Simulation summary

Calculations on a Cd-on-Bi substitution (site 1 of 2) in MnBi2GeS6 in R3 (1 out of 6) with BEEF-vdW (remark: not the ground state; doubtful: it includes the strain energy of another functional's geometry) yield an energy of substitution of 0.45 eV.